Computed values

formula	symmetry	functional	average of the 4 shortest interatomic distances from the Pd site [Å]
SrCaPd4As4	C2/m	DFT-PBEsol	2.519